First-principles data

## 2H-MoS₂, sodium on the molybdenum site
r²SCAN+rVV10 results
remark: the spin is unsure; a lower state may be missing
unpaired electrons (charge -3): 0.0

## zinc-blende CdS, interstitial chromium
r2SCAN results
remark: a lower state may be missing
unpaired electrons (charge +3): 3
unpaired electrons (charge +2): 4
unpaired electrons (charge +1): 5
local moment on the Cr atom (charge +3, in its PAW sphere): 2.72 μB
local moment on the Cr atom (charge +2, in its PAW sphere): 3.31 μB
local moment on the Cr atom (charge +1, in its PAW sphere): 3.74 μB

## cristobalite-like GeSe₂ in No. 122, arsenic on the germanium site
r²SCAN+rVV10 results
unpaired electrons (charge +1): 0.0
unpaired electrons (charge 0): 1
unpaired electrons (charge -1): 0.0
local moment on the As atom (charge 0, in its PAW sphere): 0.09 μB

## cadmoselite (CdSe), interstitial boron
r²SCAN+rVV10 results
remark: a lower state may be missing; the spin is unsure
unpaired electrons (charge +3): 0.0
unpaired electrons (charge +1): 0.0
unpaired electrons (charge 0): 1
local moment on the B atom (charge 0, in its PAW sphere): 0.19 μB

## 4H-SiC, interstitial gold
r2SCAN results
remark: the spin is unsure; a lower state may be missing; the guest may have taken a host atom's site
unpaired electrons (charge +2): 1
local moment on the Au atom (charge +2, in its PAW sphere): 0.14 μB

## Ge1 Si3 in No. 115, lanthanum on the silicon site, ordered alloy, Wyckoff position 2g with 2 Si and 2 Ge neighbors at an average distance of 2.38 Å
r2SCAN results
unpaired electrons (charge +1): 0.0
unpaired electrons (charge 0): 1
unpaired electrons (charge -1): 0.0
local moment on the La atom (charge 0, in its PAW sphere): 0.04 μB

## α-Si3N4 in P31c, Re on Si's site, on the 6c site with 4 N neighbours at a mean 1.74 Å
r2SCAN results
remark: the spin is unsure
unpaired electrons (charge +2): 1
unpaired electrons (charge +1): 2
unpaired electrons (charge 0): 1
unpaired electrons (charge -1): 0.0
local moment on the Re atom (charge +2, in its PAW sphere): 0.75 μB
local moment on the Re atom (charge +1, in its PAW sphere): 1.53 μB

## B-Ta₂O₅, chlorine on the oxygen site, 4e Wyckoff site, 2 Ta neighbours, mean distance 1.91 Å
r2SCAN results
unpaired electrons (charge +1): 0.0
unpaired electrons (charge 0): 1

## wurtzite AlN, carbon on the aluminum site
r2SCAN results
unpaired electrons (charge +1): 0.0
unpaired electrons (charge 0): 1
unpaired electrons (charge -1): 0.0
local moment on the C atom (charge 0, in its PAW sphere): 0.44 μB

## tetragonal BaTiO₃ in No. 99, nickel on the titanium site
r2SCAN results
remark: the perfect host is probably unstable at 0 K
unpaired electrons (charge 0): 0.0
unpaired electrons (charge -2): 2
local moment on the Ni atom (charge -2, in its PAW sphere): 1.66 μB

## monoclinic ZrO₂, boron on the zirconium site
r2SCAN results
unpaired electrons (charge +2): 1
unpaired electrons (charge +1): 0.0
unpaired electrons (charge 0): 1
unpaired electrons (charge -1): 0.0

## ScAl7N8 in Cm, La on Sc's site, an ordered alloy
r2SCAN results
unpaired electrons (charge +1): 1
unpaired electrons (charge 0): 0.0